rev-vdW-DF2//r2SCAN+rVV10 predicts that SiMe3F adsorbed on amorphous HfO2 with 6.7 OH per nm² (molecular adsorbate, areal density 0.84 nm⁻²) (remark: not checked against measurements; one small patch, and a learned potential made the glass) has a binding energy to the surface (negative if bound) of -0.70 eV.

rev-vdW-DF2 gives MoH2Cp2 adsorbed on Mo(110) precovered with 4.6 H per nm² (lateral cell area: 1.75 nm²) (remark: this method missed its lab check on clean surfaces) a ΔE_ads (negative for stable adsorption) of -4.48 eV.

RPBE//rev-vdW-DF2 predicts that Al(CH3CH(CH2)CH3)2(dmap) adsorbed on Al-terminated θ-CuAl2(001) (dmap: 1-dimethylamino-2-propoxide) (remark: the same calculation in rev-vdW-DF2 missed its lab check) has a ΔE_ads (negative for stable adsorption) of 0.23 eV and a formation energy relative to Al(s), CH4(g), H2O(g), NH3(g) and H2(g) of 11.17 eV.

r2SCAN+rVV10 predicts that C2H6 adsorbed on TiN(111) with a full monolayer of O at the next N lattice sites and 1/3 ML H bonded to the O (molecular adsorbate, areal density 1.08 nm⁻²) (remark: not checked against measurements; an idealized termination) has a binding energy to the surface (negative if bound) of -0.29 eV.

HSE06-D3//r2SCAN+rVV10 gives HCl precursor or gas species adsorbed on hydroxylated anatase TiO2(001), terminal OH site density 4.7/nm² (molecular adsorbate, areal density 0.78 nm⁻²) (remark: not checked against measurements; the real surface's reconstruction is left out) a binding energy to the surface (negative if bound) of -0.54 eV.

rev-vdW-DF2 predicts that MoOBr2* on Si-terminated t-MoSi2(112) (remark: this method missed its lab check; some starts fell apart, so it may be short-lived) has a ΔE_ads (negative for stable adsorption) of -4.28 eV and a ΔEf [Mo(s), HBr(g), H2O(g), H2(g) reference] of -3.35 eV.

RPBE//rev-vdW-DF2 predicts that Al(N(CH3)2)2Br on Al-terminated Al3Ta(110) (remark: the same calculation in rev-vdW-DF2 missed its lab check) has a ΔE_ads (negative for stable adsorption) of -1.56 eV and a formation energy relative to Al(s), HBr(g), CH4(g), NH3(g) and H2(g) of 1.64 eV.

HSE06-D3//r2SCAN+rVV10 gives CH3 adsorbate on the (101) surface of α-cristobalite SiO2 bearing 2.4 Me3SiO– and 2.4 OH groups per nm² (molecular adsorbate, areal density 0.61 nm⁻²) (remark: not checked against measurements; distant slab atoms move, so it may depend on the cell's size; one of several forms of this termination; at best metastable, as a reacted form is lower in r2SCAN+rVV10) a binding energy to the surface (negative if bound) of -0.24 eV.

RPBE-D3//r2SCAN+rVV10 gives AlMe2Cl adsorbed on bare GaAs(110) (coverage 0.74 per nm², intact) (remark: the same calculation in r2SCAN+rVV10 missed its lab check; counts from the monomer, though the vapour can be largely dimers) a binding energy to the surface (negative if bound) of -1.32 eV.

optB88-vdW//rev-vdW-DF2 predicts that H2 on I-precovered Ir(111) (5.8 I/nm²) (lateral cell area: 1.03 nm²) (remark: the same calculation in rev-vdW-DF2 missed its lab check on clean surfaces; an adsorbed state may be short-lived; only a state on top of the layer, and a chemisorbed one may have been missed) has a ΔE_ads (negative for stable adsorption) of -0.13 eV.

rev-vdW-DF2//r2SCAN+rVV10 gives Al(CH3)3 on mono-H-terminated Si(100)-2×1 (one H per dimer atom) (molecular adsorbate, areal density 0.85 nm⁻²) (remark: not checked against measurements; counts from the monomer, though the vapour can be largely dimers) a binding energy to the surface (negative if bound) of -0.49 eV.

RPBE//rev-vdW-DF2 gives the CH2CH2CH2CHCH ring adsorbed on Al/Ir-terminated IrAl(110) (remark: the same calculation in rev-vdW-DF2 missed its lab check) a ΔE_ads (negative for stable adsorption) of -0.27 eV and a formation energy with CH4(g) and H2(g) as reference states of 5.10 eV.

rev-vdW-DF2 predicts that trimethylchlorosilane (TMCS) on a bare (110)-oriented RuAl substrate (molecular adsorbate, areal density 1.00 nm⁻²) (remark: the same calculation in r2SCAN+rVV10 missed its lab check; at best metastable, as a reacted form is lower in r2SCAN+rVV10) has a binding energy to the surface (negative if bound) of -0.77 eV.

rev-vdW-DF2 predicts that WCl6 adsorbed on the clean Rh(111) surface (molecular adsorbate, areal density 1.01 nm⁻²) (remark: the same calculation in r2SCAN+rVV10 missed its lab check; at best metastable, as a reacted form is lower in r2SCAN+rVV10) has a binding energy to the surface (negative if bound) of -2.94 eV.

RPA@PBEsol//r2SCAN+rVV10 predicts that adsorption system of H2O on hydroxylated Al2O3(0001) (α phase), 15.3 bridging OH nm^-2 (molecular adsorbate, areal density 0.73 nm⁻²) (remark: not checked against measurements) has a binding energy to the surface (negative if bound) of -0.49 eV.

ωB97M-V//r2SCAN+rVV10 gives SiMe3(NMe2) adsorbed on hydroxylated wurtzite ZnO(0001), with 5.6 bridging OH per nm² (molecular adsorbate, areal density 0.92 nm⁻²) (remark: not checked against measurements; the slab has an unscreened polarization field; a bond of the surface opens) a binding energy to the surface (negative if bound) of -0.99 eV.

RPBE-D3//r2SCAN+rVV10 gives O2/a-Si3N4 (4.3 NH2 nm⁻², 4.3 NH nm⁻²) (molecular adsorbate, areal density 0.86 nm⁻²) (remark: not checked against measurements; one small patch, and a learned potential made the glass; the surface is metastable, as it has a lower form; at best metastable, as a reacted form is lower in r2SCAN+rVV10) a binding energy to the surface (negative if bound) of -0.15 eV.

rev-vdW-DF2 predicts that CH3 adsorbed on Si-terminated IrSi(011) (axes b < a < c) precovered with 3.2 (Cp) per nm² (1.57 nm² cell) (remark: this method missed its lab check on clean surfaces) has a ΔE_ads (negative for stable adsorption) of -2.17 eV.

rev-vdW-DF2 predicts that NMe2Pr adsorbed on bare Cu(111) (molecular adsorbate, areal density 1.14 nm⁻²) (remark: the same calculation in r2SCAN+rVV10 missed its lab check) has a binding energy to the surface (negative if bound) of -0.90 eV.

rev-vdW-DF2//r2SCAN+rVV10 gives Hf(NMe2)4 adsorbed on bare α-MoO3(010) (molecular adsorbate, areal density 0.77 nm⁻²) (remark: not checked against measurements; the gap nearly closes, so it's sensitive to the cell and method) a binding energy to the surface (negative if bound) of -1.67 eV.

r2SCAN+rVV10//rev-vdW-DF2 predicts that RuCl2(CO)3(ads) on Ru(0001) (remark: the same calculation in rev-vdW-DF2 missed its lab check; some starts fell apart, so it may be short-lived) has a ΔE_ads (negative for stable adsorption) of -5.38 eV and a formation energy relative to Ru(s), CH4(g), H2O(g), HCl(g) and H2(g) of 1.40 eV.

HSE06-D3//r2SCAN+rVV10 gives SiH4 adsorbed on bare InP(110) (coverage 0.68 per nm², intact) (remark: the same calculation in r2SCAN+rVV10 missed its lab check) a binding energy to the surface (negative if bound) of -0.46 eV.

optB88-vdW//rev-vdW-DF2 predicts that SiF2 adsorbed on Ni/Si-terminated NiSi(010) (axes b < a < c) (remark: the same calculation in rev-vdW-DF2 missed its lab check; some starts fell apart, so it may be short-lived) has a ΔE_ads (negative for stable adsorption) of -2.15 eV and an E_f [HF(g)/SiH4(g)/H2(g) reference] of -3.34 eV.

RPBE//rev-vdW-DF2 gives the Al/Co-terminated CoAl(110) surface with adsorbed Al(N(CH3)2)2Cl (remark: the same calculation in rev-vdW-DF2 missed its lab check) a ΔE_ads (negative for stable adsorption) of -0.98 eV and a formation energy relative to Al(s), CH4(g), NH3(g), HCl(g) and H2(g) of 2.21 eV.